DFT results

DFT-HSE06 run on SnSi2GeO8 [Pmmm] (remark: doubtful: it includes the strain energy of another functional's geometry) finished: excess enthalpy over a mechanical mixture of Pmmm SnSi3O8 and Pmmm SnGe3O8 = 41.04 meV atom⁻¹